DFT results

## Na2NpS4Sc (P2/m)
r2SCAN results
effective mass of holes in the b direction: 0.25 m_0
hole eff. mass (7° from a): 15 m_0

## C12H11ClN4O4 (P-1)
r2SCAN+rVV10 results
hole eff. mass (3° from a): 5.2 m_0
effective mass of holes in the b direction: 45 m_0